Computed values

With GGA-PBE, we obtain for CeGa2Al2 (space group I4/mmm) (remark: doubtful) a density of electronic states g(E) within roughly 0.2 eV on either side of the Fermi level of 1.533 states/eV per atom and a spin polarization near EF of 63.57 %.